First-principles data

Crystal & Case & Method & Remark & Result \\
\hline
C diffusion along the Cu(111)/Si-terminated 3C-SiC(111) coincidence interface & matched at 13:9 surface cells, rotated by 13.9°, SiC strained by -1.4% and -1.4% & RPBE & the same calculation in r2SCAN missed its lab check; an idealized interface & Em(C_i) along [1̄01] 0.75 eV; Em(C_i) along [12̄1] 0.75 eV \\
carbon interfacial diffusion at the coincidence-lattice interface of Mo(110) against Ru(0001) & matched at 15:16 surface cells, rotated by 24.7°, Ru strained by 3% and 0.9% & GGA-PBEsol & the same calculation in r2SCAN missed its lab check; an idealized interface & Em(C_i) along [1̄11] 1.82 eV; Em(C_i) along [11̄2] 1.82 eV \\